| formula | space group | theory | ε′(633 nm) | ε_2 at 633 nm |
|---|---|---|---|---|
| tungsten monohydride | P6₃/mmc | r²SCAN | 12 | 15 |